HSE06 predicts that Se on O's site in bixbyite In2O3 (Ia-3) (charge +1, spin 1/2, about C1 symmetry, nucleus: In with 6 O at 2.12 to 2.25 Å, 3.51 Å from the atom with the most spin) (remark: this charge is never the stable one) has a quadrupole coupling eQVzz/h of ¹¹⁵In of 114 MHz, a field-gradient asymmetry η of 0.86, a net spin on the atom (in its Voronoi cell) of -0.004 electrons, a net s spin on the atom (in its PAW sphere) of -0.002 electrons and a net p spin on the atom (in its PAW sphere) of -0.002 electrons.